DFT results

Formula; Space group; System; Method; Remark; Result
Ru2CoCu; P-6m2; neutral Cu on the Co site, 36-atom cell; DFT-r2SCAN; doubtful; net spin moment of the cell 14.63 μB
CaNiPN; P4/nmm; -; WC; -; computed band gap 0.00 eV
LuWO4; P2/c; substitutional Ta on the W site, 1 in 4; DFT-PBEsol; -; density of states within about 0.4 eV of the Fermi level 0.389 states/eV per atom
DyRh2Si2; I4/mmm; (100) surface, 4.0 Å film; DFT-PBEsol; doubtful; "density of states within about 0.2 eV of the Fermi level 1.873 states/eV per atom; spin polarisation near the Fermi level -65.70 %"
ScNiCu; I4mm; Pt substituting for Cu, 1 in 9; rev-vdW-DF2; doubtful: it includes the strain energy of another functional's geometry; substitution energy -1.13 eV
La2AgCu; Pmn21; (010) surface, 15.0 Å film; DFT-HSE06; -; computed band gap 0.00 eV
ZrPd5In4; P4/mmm; -; PET-OMat-S (machine-learned potential); -; lowest optical phonon at the zone centre (negative if imaginary) 33.97 cm⁻¹
Ca2PtP (010); Amm2; 6.4 Å film; HISS; -; work function 3.54 eV
ordered CuAl0.5Ga0.5O2; Imm2; -; DFT-PBEsol; -; electron effective mass 0.55 electron masses
InGaAlP3; Cc; -; r2SCAN+D3(BJ); -; volume 21.7 Å³ per atom
Ag2CdGeTe3S; P1; -; mTASK; -; electron effective mass 0.14 electron masses
CaVGe3 (10-10); P6_3/mmc; 21.3 Å film; DFT-r2SCAN; -; surface energy 0.96 J/m²